DFT results

Formula & Space group & Case & Theory & Mean atomic volume [Å3/atom] \\
\hline
Hf3SiNb2N6 & P-3m1 & +1% uniaxial strain along [11-20] & PBEsol & 10.6 \\